compound	space group	system	theory	remark	result
the first intermediate in the aqueous cleavage of the Si-O bond of SiF3-OAl(OH)3⁻ (a cluster model of a silicate of Al) by HF2⁻	-	3 further explicit waters, etchant at 1 mol/L, associative path; at this point: adduct	ωB97M-V/SMD//B3LYP-D4	continuum solvation is poor at so high a charge	Wiberg index of the scissile Si–O bond to the leaving group 0.79; intrinsic atomic orbital partial charge on the central silicon atom 2.02 e; IAO atomic charge on the departing O atom -1.08 e
beta-Si₃N₄	-	Al_Si-Ti_Si, charge 0, spin 1/2, about C1 symmetry, nucleus: Si with 4 N at 1.73 to 1.74 Å, 3.34 Å from the atom with the most spin	HSE06 hybrid DFT	-	local spin population from Voronoi analysis 0.000 electrons; atomic s spin population ρs (PAW sphere) -0.001 electrons; Np↑ − Np↓ in the atom's PAW sphere -0.001 electrons; Nd↑ − Nd↓ in the atom's PAW sphere 0.001 electrons
TiSi	Pnma	free-standing 2.93 nm thick (100) film, 36 atomic layers, both faces Ti-terminated and cut 0.86 Å above the next Si layer	r2SCAN meta-GGA	not checked against measurements	per-atom excess energy E_exc vs. bulk (0 K) 0.156 eV per atom; effective surface energy γ_eff at 0 K (excess energy per nominal area) 2.48 J/m²
diffusion of the Ir vacancy along the coincidence interface of IrAl(110) with O-terminated α-quartz SiO2(0001)	-	periodic interface cell with 10:6 surface cells, 0° between the lattices, SiO₂ strain 1.4% × -0.6%	RPBE	the same calculation in r2SCAN missed its lab check; an idealized interface	E_segr vs the same defect in bulk IrAl (<0 = bound) -0.27 eV